Computed values

Calculations on the (100) surface of Au3SnSb2 [I4/mmm] (6.0 Å film) with r2SCAN yield a mean distance to the closest neighbouring atom of 2.761 angstrom, a film thickness t from the outermost nuclear positions of 3.998 angstrom and a minimum interatomic distance of 2.737 angstrom.

With PBEsol, we obtain for MoSc2Si2(1 0 0) surface [P4/mbm] (slab thickness = 6.7 Å) a WF of 3.75 eV.

With MACE-MPA-0 (machine-learned potential), we obtain for BiZrSc [P4/nmm] a polycrystalline shear modulus in the Voigt-Reuss-Hill approximation of 23.63 GPa, an aggregate Young's modulus Y (VRH) of 63.82 GPa, an elastic tensor component C11 of 90.24 GPa, an elastic tensor component C12 of 76.70 GPa, an elastic tensor component C13 of 44.88 GPa and an elastic tensor component C33 of 125.9 GPa.

Calculations on VMn5Ga4 [P4/mmm] with PET-OMat-S (machine-learned potential) yield a lowest zone-center optical phonon frequency (negative if imaginary) of 61.42 cm-1.

With r2SCAN, we obtain for Hf3Co4Ge2Si2 [Immm] an E_form of -0.67 eV/atom.

With HSE06, we obtain for a substitutional sulfur impurity at the tellurium site (site 1 of 3) in Hf5Te8 [C2/m] (1 out of 16) a D(E) averaged from about 0.4 eV below to about 0.4 eV above EF of 0.354 states/eV per atom.

Calculations on Cd2STe [I-42d] with Stillinger-Weber (force field) yield a volume of 29.1 A^3/atom.

Calculations on Mo2WGe6(1 0 0) surface [Fmmm] (slab thickness = 9.3 Å) with r2SCAN yield a D(E) averaged from about 0.2 eV below to about 0.2 eV above EF of 0.618 states/eV per atom.

With PBEsol+D3, we obtain for CsClF2 [C2/m] (remark: doubtful: it includes the strain energy of another functional's geometry) an E_form of -1.83 eV/atom.

Calculations on Ca3Sr7 [P-1] with PBEsol yield a Debye temperature derived from elastic moduli of 144.2 K.

Calculations on a substitutional bromine impurity at the oxygen site in Sn2OF5 [C2/m] (1 out of 4) with PBEsol yield a substitutional energy of 3.87 eV.

With PBE0, we obtain for a neutral V interstitial in NaSrVF6 [P312] (27-atom cell) a calculated widest band gap in the vicinity of the Fermi level of 2.788 eV, a calculated E_LUMO − E_HOMO of 0.000 eV, a net spin magnetisation per cell of 11 μB and a highest spin moment of any atom of 2.458 μB.

Calculations on a substitutional titanium impurity at the vanadium site in W2V [I4/mmm] (1 out of 9) with HSE06 yield a D(E) averaged from about 0.4 eV below to about 0.4 eV above EF of 0.496 states/eV per atom.

With PBEsol, we obtain for InMg2Ba6(0 1 0) surface [Fmmm] (slab thickness = 14.9 Å) a D(E) averaged from about 0.2 eV below to about 0.2 eV above EF of 1.039 states/eV per atom.

Calculations on a substitutional nitrogen impurity at the oxygen site (site 2 of 4) in AlSc3O6 [Cmc21] (1 out of 24) with DD-r2SCANH yield a calculated E_LUMO − E_HOMO of 3.941 eV, a net spin magnetisation per cell of 1 μB and a highest spin moment of any atom of 0.545 μB.

Calculations on the neutral oxygen self-interstitial in Sn2FeBa3O9 [P-3m1] (30-atom supercell, referenced to the pure elements) with PBEsol yield an E_f of 1.37 eV.

With r2SCAN+SOC, we obtain for Cu5Pt [Cm] a D(E) averaged from about 0.4 eV below to about 0.4 eV above EF of 0.373 states/eV per atom.

With r2SCAN, we obtain for GaIn5Mg4(1 0 1) surface [P4/mmm] (slab thickness = 12.8 Å) (remark: doubtful: the cells may differ in a second way, such as a distortion that only some of them made, so their differences needn't come from the stated change) a surface energy σ of 0.62 J m-2.

Calculations on La3N2S [P-3m1] with PBEsol yield a D(E) averaged from about 0.2 eV below to about 0.2 eV above EF of 0.239 states/eV per atom, a polycrystalline shear modulus in the Voigt-Reuss-Hill approximation of 57.96 GPa, an aggregate Young's modulus Y (VRH) of 148.7 GPa, an elastic tensor component C11 of 183.4 GPa, an elastic tensor component C12 of 76.01 GPa and an elastic tensor component C13 of 80.83 GPa.

Calculations on Ho2O3 [P-3m1] with r2SCAN (remark: not the ground state; doubtful: the cell isn't fully relaxed) yield a highest spin moment of any atom of 3.912 μB.

With r2SCAN, we obtain for the (11-20) surface of Y3PS2 [P-3m1] (5.8 Å film) a mean distance to the closest neighbouring atom of 2.716 angstrom, a film thickness t from the outermost nuclear positions of 4.205 angstrom and a minimum interatomic distance of 2.647 angstrom.

With r2SCAN, we obtain for Zr4Hf2Si3 [Amm2] a transverse elastic wave velocity in the polycrystal of 3.320 km s⁻¹ and a Debye temperature derived from elastic moduli of 407.5 K.

Calculations on a substitutional platinum impurity at the cobalt site (site 5 of 5) in Ni3Co5Fe2 [P3m1] (5% Pt substitution) with PBEsol yield a unit-cell parameter a of 2.468 angstrom, a lattice parameter c of 20.19 angstrom, a doped-site bond distance d_avg, averaged over the 12 nearest neighbours of 2.489 angstrom and a relative change in mean atomic volume of 1.809 %.

Calculations on the (110) surface of rutile VO2 [P42/mnm] (12.8 Å film) with PBEsol yield a surface energy σ of 0.39 J m-2.